Calculated properties

PET-OMat-S (machine-learned potential) run on PtMgBaGe2 [I-4m2, No. 119] finished: average volume per atom = 22.6 Å3/atom